Simulation summary

At the PBEsol+SOC level, MgS [P63mc] (remark: doubtful: it includes the strain energy of another functional's geometry) shows a formation energy of -1.42 eV/atom. Experiment gives MgS (Fm-3m) a formation enthalpy of -346 kJ/mol (298.15 K).
According to MACE-MPA-0 (machine-learned potential), HfSnS4 [Pc] has a formation energy of -0.80 eV/atom.
According to PBEsol, TiP [Fm-3m] (rock-salt (B1) input geometry) has a formation energy of -1.18 eV/atom. In the lab, TiP (P63/mmc) shows a formation enthalpy of -282.8 kJ/mol (298 K, relative to red phosphorus).
According to r2SCAN, ordered VSn0.5Ge0.5H [Pmm2] (remark: doubtful: it includes the strain energy of another functional's geometry) has a formation energy of -0.03 eV/atom.
At the PBEsol level, HfVC [Pnma] shows a formation energy of -0.48 eV/atom.
At the r2SCAN level, SrO [P63/mmc] shows a formation energy of -2.87 eV/atom. In experiments on SrO (Fm-3m), the formation enthalpy is -600 kJ/mol, or -3.1 eV/atom (298 K).
At the PBE level, TiSn3O8 [C222] shows a formation energy of -1.94 eV/atom.
According to WC, ordered In0.75Ga0.25Sb [R3m] (remark: doubtful: it includes the strain energy of another functional's geometry) has a formation energy of -0.08 eV/atom.
According to MACE-MPA-0 (machine-learned potential), Sb3Al3N2As4 [P3m1] has a formation energy of -0.02 eV/atom.
According to r2SCAN, FeIr3Ni2Si3 [P3m1] has a formation energy of -0.24 eV/atom.
At the rev-vdW-DF2 level, NbWSe2Te2 [P3m1] shows a formation energy of -0.45 eV/atom.
At the r2SCAN level, BaGeMoO6 [P312] (remark: doubtful: it includes the strain energy of another functional's geometry) shows a formation energy of -2.34 eV/atom.
According to PBE+U, YNiBO4 [Pnma] has a formation energy of -2.81 eV/atom.
According to PET-OMAD-S (machine-learned potential), ordered Hf0.75Ti0.25S1.25Se0.75 [P3m1] (remark: doubtful: it includes the strain energy of another functional's geometry) has a formation energy of -1.42 eV/atom.
According to PBEsol, LuGaO3 [C2/m] (remark: doubtful: it includes the strain energy of another functional's geometry) has a formation energy of -2.78 eV/atom.
At the PBEsol level, BaSr2Zr3O9 [P4/mmm] shows a formation energy of -3.38 eV/atom.
According to PBEsol, PtPd5Ge2Si [Pm] (remark: doubtful: it includes the strain energy of another functional's geometry) has a formation energy of -0.60 eV/atom.
At the PBEsol level, CaCu2PbSe4 [I-4] shows a formation energy of -0.52 eV/atom.
According to LDA, Cr2OSeI2 [Pmm2] (remark: doubtful: it includes the strain energy of another functional's geometry) has a formation energy of -0.66 eV/atom.
According to PBEsol, ScRh3B [Pm-3m] has a formation energy of -0.74 eV/atom.
According to PBE, ordered Mg0.25Zn0.75O [R3m] has a formation energy of -1.67 eV/atom.
At the PBEsol level, Pt6TeSe5 [R32] (remark: doubtful: it includes the strain energy of another functional's geometry) shows a formation energy of -0.04 eV/atom.
According to MACE-MPA-0 (machine-learned potential), Sb2AlP2As [P3m1] (remark: doubtful: it relaxed to a cell whose proportions differ from the given one's by over 8%) has a formation energy of -0.08 eV/atom.
According to PBE, B20 NiSi [P213] (remark: doubtful: it includes the strain energy of another functional's geometry) has a formation energy of -0.38 eV/atom. In the lab, NiSi (Pnma) shows a formation enthalpy of -20.6 kcal/mol, or -0.447 eV/atom (298 K).